DFT results

Compound  Symmetry  Method  Result
MgRu2Ga  Fm-3m, #225  DFT-PBE  total magnetic moment per atom 0.00 μ_B/atom
Cu3VSe4  I-42m  DFT-PBE  ΔE_f -0.33 eV per atom
YAgTe2  P3m1  r2SCAN+rVV10  calculated E_g 1.31 eV
Mg2FeH6  Fm-3m  DFT-PBE  calculated direct band gap 1.88 eV
NaNi3TlS2  R-3m, #166  r2SCAN+rVV10  mass per unit volume 6.33 g/cc; atomization energy per atom 3.92 eV per atom; Fermi-level density of states 0.339 per eV per atom
Li2YbSn  Fm-3m, #225  DFT-r2SCAN  bulk modulus K 39 GPa
MnCoPtSi  F-43m, #216  DFT-r2SCAN  highest magnetic moment on any atom 3.79 μ_B; magnetization 1.34 T; Fermi-level spin polarization magnitude 99 %; energy by which FM order is favored over the best competing order 59 meV per magnetic atom
NaSiBO4  P63, #173  DFT-r2SCAN  r2SCAN high-frequency relative permittivity 2.52